1. amorphous InGaZnO4 of low density (5.24 g/cm³), 9 non-hydroxyl O atoms (those within 4 Å of the defect) at interstitial H (charge +1; as a hydroxyl; nearest metals Ga at 2.4 Å, Zn at 2.5 Å, Ga at 2.7 Å, Ga at 3.4 Å and Zn at 3.5 Å): DFT-r2SCAN (remark: not checked against measurements; a learned potential made the glass; without the cell's charged background, about 0.2 eV higher per unit of positive charge) mean initial-state chemical shift in O 1s binding energy with respect to the same sites in the defect-free host 0.05 eV